compound & symmetry & case & method & result \\
\hline
BiMn3B4O12 & C2 & - & r2SCAN+U & mean on site force constant (Bi) 163 N/m; mean on site force constant (Mn) 322 N/m; mean on site force constant (B) 592 N/m; mean on site force constant (O) 327 N/m \\
V3CrSe6 & P-1 & T/K = 300 & r2SCAN & frequency below which heat is carried in 100 nm grains (50%) 56 cm-1; frequency below which heat is carried in 100 nm grains (90%) 149 cm-1 \\
WMo3Se8 & P-6m2 & - & r2SCAN+rVV10 & mean linear thermal expansion (100 K) 5.5 ppm/K; mean linear thermal expansion (200 K) 7.4 ppm/K; mean linear thermal expansion (300 K) 7.9 ppm/K; mean linear thermal expansion (400 K) 8.1 ppm/K; mean linear thermal expansion (500 K) 8.2 ppm/K; mean linear thermal expansion (700 K) 8.3 ppm/K \\
SmNaTe2 & R-3m & - & r2SCAN+rVV10 & rms displacement along one axis at 298 K (Na) 0.156 Å; rms displacement along one axis at 298 K (Sm) 0.108 Å; rms displacement along one axis at 298 K (Te) 0.106 Å \\